Simulation summary

| compound | space group | method | interband contribution to ε_2 at 0.5 eV | interband contribution to ε_2 at 0.75 eV | interband contribution to ε_2 at 1 eV | interband contribution to ε_2 at 1.25 eV | interband contribution to ε_2 at 1.5 eV | interband contribution to ε_2 at 2 eV |
|---|---|---|---|---|---|---|---|---|
| Mn5Si3-type pentatitanium trisilicide | - | DFT (r2SCAN) | 43 | 36 | 31 | 29 | 32 | 24 |
| Ag2Ca2Sr | I4/mmm, #139 | DFT (r2SCAN) | 54 | 40 | 33 | 25 | 18 | 5.9 |